Calculations on Si–C bond cleavage by aqueous OH⁻ in the low-k organosilicate cluster model Si(OH)F2-CH3 (microsolvated by 3 extra waters, 1 mol/L etchant, associative route) with r2SCAN-D4/SMD//B3LYP-D4 (remark: this method missed its lab check; the change with temperature is unreliable) yield a log10 k (Eyring, per bond, k in s⁻¹, 80 °C, 1 M etchant) of -7.0.
Calculations on an O atom (bonded to 2 In, 1 Ga and 1 Zn; 4.00 Å from the defect) at an O vacancy holding one H (charge +1; as H on metal; the missing O was bonded to 2 In and 1 Ga; nearest metals In at 2.0 Å, In at 2.1 Å, Ga at 3.0 Å, In at 3.3 Å and Zn at 3.3 Å) in In-Ga-Zn oxide (amorphous, 1:2:1 metal atomic ratio) with r2SCAN meta-GGA (remark: not checked against measurements; a learned potential made the glass; without the cell's charged background, about 0.2 eV higher per unit of positive charge; with the core hole its sign may differ) yield an initial-state chemical shift of the O 1s binding energy from its mean in the defect-free film of 0.02 eV and an initial-state O 1s core-level shift (CLS) from the same atom's binding energy in the pristine structure of -0.03 eV.
Calculations on Na on Si's site in Si2ON2 (space group Cmc21) with DD-RSH-CAM yield an emission FWHM at 300 K for electron capture in charge state -2 of 0.84 eV.
With r2SCAN+rVV10, we obtain for Ca-doped polar orthorhombic HfO2 (Pca2₁) with Ca on 3.12% of cation sites and charge-compensating vacancies on 1.56% of O sites ((001)-oriented film at -1% epitaxial strain, biaxial, one Hf31CaO63 special quasirandom structure, uniform switching through the Pbcm phase, oxygen ions passing through the cation planes) (remark: not checked against measurements) a ΔE_sw (switching barrier) of 161.6 meV per formula unit, an energy of the switched state relative to the initial state, with the dopant sites unchanged of -0.1 meV per formula unit and a c-axis spontaneous polarization, half the polarization change on switching of 66.0 μC/cm2.
With HSE06 on r2SCAN geometries, we obtain for an In atom (bonded to 5 O; 3.66 Å from the defect) at interstitial H (charge +1; as a hydroxyl; nearest metals Ga at 2.4 Å, Zn at 2.5 Å, Ga at 2.7 Å, Ga at 3.4 Å and Zn at 3.5 Å) in low-density non-crystalline InGaZnO4 (mass density 5.24 g/cm³) (remark: such values missed their lab check, which had only other elements; a learned potential made the glass) a nuclear quadrupole interaction constant C_Q(¹¹⁵In) of -407 MHz.
With r2SCAN+rVV10//rev-vdW-DF2, we obtain for the reaction SiCl2* → SiCl* + Cl* on Si-terminated ZrSi2(021) (axes c < a < b) (remark: the same calculation in rev-vdW-DF2 missed its lab check; the saddle is mainly another motion than the bond's breaking) a forward activation barrier from the adsorbed reactant of 0.34 eV and an apparent activation barrier, referenced to the gas-phase reactant of -2.40 eV.
Calculations on the reaction Ir(SiH3)(CO)3(g) → Ir(SiH3)(CO)2(g) + CO(g) with PBE0-D3(BJ)//ωB97X-D3(BJ) (remark: not checked against measurements) yield a bond dissociation energy at 0 K of 1.90 eV.
With r2SCAN+rVV10, we obtain for a surface Mo atom (bonded to 10 Mo, and to Cl and Mo of the adsorbate; 0.1 Å above the adsorbate-free surface's top heavy atom; one of 2 alike) beside the adsorbed product of the step MoCl3* → MoCl2* + Cl* (earlier: MoCl5 dissociates at its bond to Cl, then the fragment gives Cl to the face) on bare (110)-oriented molybdenum surface (areal coverage of 0.89 per square nanometer) (remark: the product may have lower forms) a minimum Mo–Mo bond length of 2.62 Å, a max. Mo-Mo bond distance of 3.25 Å, a r(Mo_surf–Cl_ads) of 2.57 Å and a d(Mo–Mo) to the adsorbate of 3.07 Å.
With r2SCAN+rVV10, we obtain for one Br atom on free-standing pristine monolayer h-BN (at the transition state for passing through) (remark: bonds of the sheet break open) a distance along the surface normal from the sheet mid-plane of 0.42 Å, a partial charge on Br (Bader) of -0.44 e, a magnetic moment in the PAW sphere of Br of 0.20 μB, a distance d(Br–B) from the guest Br to the sheet's closest B of 1.89 Å, a largest sheet-atom displacement of 3.00 Å and a distortion energy of the sheet of 12.73 eV.
Calculations on Ti_i in 4H-SiC (space group P6_3mc) (4H polytype, charge +3, spin 1/2, about Cs symmetry, nucleus: C with 4 Si at 1.91 to 2.13 Å and 1 Ti at 1.96 Å, 1.96 Å from the atom with the most spin) with DD-PBE0 on HSE06 geometries yield an isotropic HFCC for ¹³C of -4.27 MHz, an anisotropic ¹³C HFC A_aniso (A∥ = A_iso + 2A_aniso) of -2.07 MHz and a Voronoi spin population of the atom of 0.021 electrons.
With r2SCAN with semicore states, we obtain for an In atom (bonded to 5 O at 2.08 to 2.21 Å) in amorphous In-Ga oxide (In:Ga = 1:1) (defect-free, quenched sample 4) (remark: such values missed their lab check, which had only other elements; a learned potential made the glass) a nuclear quadrupole interaction constant C_Q(¹¹⁵In) of 195 MHz.
Calculations on the initial uptake of tricarbonyl(2,3-dimethylbutadiene)ruthenium after the inhibitor trimethoxy(propyl)silane (100 Pa; a full layer wherever it stays) on bare TiN(100) substrate compared with an amorphous Si3N4 substrate exposing 4.3 NH2 and 4.3 NH sites per nm² (partial pressure of the precursor: 10 Pa) with transition-state theory on r2SCAN+rVV10 (no better than guessing on published processes) (remark: this method missed its lab check on sticking probabilities; first steps on ideal surfaces, not a film's selectivity; one patch of a glass that a learned potential made; the slab has a lower form; this approach missed its lab check on selectivity) yield a log10 of the uptake rate ratio, TiN(100) versus Si3N4, 250 °C of 14.6 and a log10 of the uptake rate ratio, TiN(100) versus Si3N4, 350 °C of 12.9.
With r2SCAN+rVV10, we obtain for MoO2Br2 adsorbed on a full inhibitor layer of bis(dimethylamino)dimethylsilane (bound by SiMe2(NMe2)2 → SiC4H12N* + C2H6N*; 1.1 per nm²) on bare TiN(100) (1.78 nm² cell) (remark: not checked against measurements) a molecular E_ads, negative for exothermic adsorption of -4.10 eV.
Calculations on the reaction C6H6N* + H2 → aniline + H* at a full inhibitor layer of aniline (bound by aniline + OH* → C6H6N* + H2O; 2.3 per nm²) on monoclinic ZrO2(-111), hydroxylated (4.5 bridging OH per nm²) (in-plane cell area 1.33 nm², pressure of the gas 10 Pa) with transition-state theory on optB88-vdW//r2SCAN+rVV10 (remark: r2SCAN+rVV10 missed its lab check on layers' densities and losses; with estimated vibrations) yield a lg(r_net / s⁻¹) per site, competing pathways excluded, T = 150 °C of -15.1, a lg(r_net / s⁻¹) per site, competing pathways excluded, T = 250 °C of -10.7, a lg(r_net / s⁻¹) per site, competing pathways excluded, T = 350 °C of -7.8 and a lg(r_net / s⁻¹) per site, competing pathways excluded, T = 450 °C of -5.7.
Calculations on gaseous ZnEt2(AsH3) (name: (arsine)diethylzinc) with binary-encounter-Bethe (BEB) theory on Hartree-Fock orbitals with an ωB97M-V threshold (remark: not checked against measurements) yield a total EI cross section (70 eV) of 19.5 Å², a total EI cross section (100 eV) of 18.8 Å², a total EI cross section (200 eV) of 14.9 Å², a total EI cross section (500 eV) of 8.86 Å² and a total EI cross section (1000 eV) of 5.45 Å².
With DFT-LDA, we obtain for wz-GaN with Sc on 50% of all cation sites, added plane by plane to adjacent (0001) layers (σ = 0, Ga24Sc24N48 supercell, monodomain) (remark: not checked against measurements) an elastic stiffness coefficient c11 (Voigt notation) of 275 GPa, an elastic stiffness coefficient c12 (Voigt notation) of 123 GPa, an elastic stiffness coefficient c13 (Voigt notation) of 127 GPa, an elastic stiffness coefficient c33 (Voigt notation) of 243 GPa and an elastic stiffness coefficient c44 (Voigt notation) of 56 GPa.
Calculations on aniline adsorbed on amorphous HfO2 with 6.7 OH per nm² (molecularly adsorbed at 0.84 per nm²) with r2SCAN+rVV10 (remark: one small patch, and a learned potential made the glass) yield a surface deformation energy of 0.38 eV, an adsorbate distortion energy of 0.08 eV, an interaction energy of the deformed adsorbate and surface of -1.83 eV and a ΔE_c,nl on adsorption (nonlocal dispersion term) of -0.57 eV.
Calculations on SiH2I2/Cu(111), clean surface (coverage 1.14 per nm², reacted: split into SiH2I (on Cu) and I (on Cu), 1 I-Si bond opened) with vdW-DF2 (remark: the same calculation in r2SCAN+rVV10 missed its lab check; other products may be lower) yield a reactive adsorption energy from the gas (negative if exothermic) of -1.06 eV.
With LAK on r2SCAN geometries, we obtain for an O atom (neighbours Ga at 1.85 Å (which has 4 O), Ga at 1.86 Å (3 O), In at 2.15 Å (5 O); 3.1 Å from the defect) at an O vacancy holding one H (charge 0; as H on metal; the missing O was bonded to 3 Ga; nearest metals Ga at 1.7 Å, Ga at 2.0 Å, Ga at 2.1 Å, Ga at 3.4 Å and Ga at 3.6 Å) in In-Ga-Zn oxide (amorphous, 1:3:2 metal atomic ratio) (remark: not checked against measurements; a learned potential made the glass; this form is never the stable one in HSE06) an isotropic component of the ¹⁷O hyperfine tensor of -68.0 MHz, a principal value of A(¹⁷O) with the smallest magnitude of -47.0 MHz, an oxygen-17 principal hyperfine parameter A of intermediate magnitude of -47.0 MHz and a largest-magnitude principal value of the ¹⁷O hyperfine tensor of -110 MHz.
Calculations on gaseous WF5Cl (name: chloropentafluorotungsten) with ωB97M-V//ωB97X-D3(BJ) yield a cation relaxation energy (E_relaxed − E_neutral geometry) of -1.28 eV and an anion relaxation energy (E_relaxed − E_neutral geometry) of -0.39 eV.
With r2SCAN on r2SCAN+rVV10 geometries, we obtain for an isolated slab with 6 metal-atom layers built from bulk ferroelectric Pca21 Hf0.5Zr0.5O2 in the (001) orientation (polar axis c, Hf and Zr in alternate planes, with 2 × (O added as a peroxide) on each face per 26 Å² cell, faces named by its polarization as cut) (remark: not checked against measurements; the film left that phase as it relaxed, and what it became depends on the search; rough, as the bare film leaves this phase) a chemisorption energy per O from O2 as a peroxo species on the bare film (negative when favoured) of 0.348 eV.
Calculations on the dissociative attachment process e + RhF2(OH) → F⁻ + RhF(OH) in the gas phase with r2SCAN-D4//ωB97X-D3(BJ) (remark: not checked against measurements) yield a 0 K thermochemical limit for the reaction of 0.25 eV.
Calculations on the Va_Ga-Ge_Ga complex in β-Ga2O3 (space group C2/m) (charge -1, spin 1/2, on the Ga site with 4 O at a mean 1.84 Å and the Ga site with 4 O at a mean 1.84 Å, about Cs symmetry, nucleus: Ga with 4 O at 1.84 Å, 4.23 Å from the atom with the most spin) with DD-PBE0 on HSE06 geometries (remark: this charge is never the stable one) yield a C_Q(⁶⁹Ga) of 18.0 MHz and a Voronoi spin population of the atom of 0.004 electrons.
With r2SCAN+rVV10, we obtain for an MFM capacitor at 0 V (ferroelectric: tetragonal P4mm BaTiO3 (001), both electrodes: Pt (001)) (monodomain ferroelectric of 17 cation planes with BaO terminations, biaxially strained by -2%, fcc platinum epitaxially strained to it, atomically sharp interfaces) (remark: the same calculation in HSE06 missed its lab check) an electron injection barrier at the electrode from which the polarization points away of 0.43 eV, an electron SBH at the interface on the head side of the polarization vector of 0.90 eV, a hole Schottky barrier height with polarization pointing away from the interface of 1.86 eV and a hole barrier height for polarization directed toward the interface of 1.39 eV.
With r2SCAN on r2SCAN+rVV10 geometries, we obtain for a C atom (bonded to H, 2 C and Ru; one of 5 alike) of intact adsorbed (2,4-dimethylpentadienyl)(ethylcyclopentadienyl)ruthenium on (2×2)-O/Ru(0001) (0.25 ML, hcp hollow) (areal coverage of 0.99 per square nanometer) a ground-state Bader charge of C of -0.12 e, a final-state partial charge on C from Bader analysis, including the charge of the core hole of -1.20 e, an increase in the adsorbate's Bader electron population with the core hole (an overestimate of the charge transfer) of 0.61 and a spread of the C 1s initial-state shifts across like atoms (highest minus lowest) of 0.29 eV.
With TASK on r2SCAN+rVV10 geometries, we obtain for WSe2 (2H polytype, P63/mmc) containing 6.7×10²⁰ Ta atoms per cm³ on 4.17% of its W lattice sites (non-SOC calculation, bulk layered phase, ordered array of charge-neutral dopants, undoped lattice constants from r2SCAN+rVV10) (remark: not checked against measurements; the sampled k-points may miss some valleys) an E_V − E_F of 0.262 eV and a conduction band minimum relative to the Fermi level of 1.611 eV.
Calculations on the Ne + W system (two neutral atoms in free space) (lowest electronic state found, interaction energy divided by the bare nuclear Coulomb repulsion) with scalar-relativistic r2SCAN (remark: not checked against measurements; lacks spin-orbit coupling, which matters here) yield an interatomic screening function at 2.4 Å separation of 9.42e-05, an interatomic screening function at 2.6 Å separation of 5.3e-05, an interatomic screening function at 2.8 Å separation of 2.85e-05 and an interatomic screening function at 3 Å separation of 1.39e-05.
Calculations on polar orthorhombic (Pca21) Hf0.5Zr0.5O2 with La on 6.25% of the cation sites and Ta on 6.25% of the cation sites ((001) film at 0% biaxial strain, one quasi-random Hf14Zr14La2Ta2O64 cell) with DFT-LDA (remark: not checked against measurements) yield a lattice parameter a of 5.216 Å, a cell parameter b of 5.035 Å and a c of 5.050 Å.
Calculations on C solute atom at an Ga lattice site, coherent TB on (111), in GaAs (space group F-43m) (polar rotation twin boundary, defect charge +1, with respect to the same defect in the bulk on the lower-energy side) with PBEsol on rescaled r2SCAN geometries (VASP) (remark: not checked against measurements; uncertain by about 0.005 eV from the potential step across the fault) yield a relative energy of the site in a hexagonally stacked layer 1.2 Å from the fault centre towards the anion-terminated face of 0.018 eV and a segregation energy in a cubic-stacked layer 2.0 Å from the fault centre towards the cation face of -0.039 eV.
With HSE06 on r2SCAN+rVV10 geometries, we obtain for La-doped wurtzite Al0.75Sc0.25N with La on 12.5% of cation sites (σ = 0, Al30Sc12La6N48 SQS (one configuration), homogeneous P reversal, wurtzite → h-BN-like → inverted wurtzite) (remark: not checked against measurements) a ΔE_sw (switching barrier) of 167.1 meV per formula unit.
With rev-vdW-DF2, we obtain for an ordered monolayer of the silanetriol C11H26O3Si (O-H* + R-Si(OH)3 → O-Si(OH)2R* + H2O, R = undecyl) on (101) surface of α-cristobalite SiO2 with a single-silanol density of 4.9 nm⁻² (surface density 4.9 molecules per nm², 2 in each cell) (remark: this kind of calculation missed its lab check; the silanes aren't cross-linked) a film thickness from the topmost atom of the uncoated substrate to the topmost atom of the monolayer, ignoring hydrogen of 14.1 Å.
With transition-state theory with Eckart tunneling on CCSD(T)//ωB97X-D3(BJ), we obtain for the gas-phase protolysis MoOF4 + CH3OH → MoO(CH3O)F3 + HF (remark: the same calculation in ωB97M-V missed its lab check on rates; its basis overbinds saddles with such heavy atoms, so the barrier is probably too low) a decadic logarithm of the reaction rate constant in cm³ per molecule per second at 100 °C in the high-pressure limit of -14.3, a decadic logarithm of the reaction rate constant in cm³ per molecule per second at 200 °C in the high-pressure limit of -14.2, a decadic logarithm of the reaction rate constant in cm³ per molecule per second at 300 °C in the high-pressure limit of -14.1 and a decadic logarithm of the reaction rate constant in cm³ per molecule per second at 400 °C in the high-pressure limit of -14.0.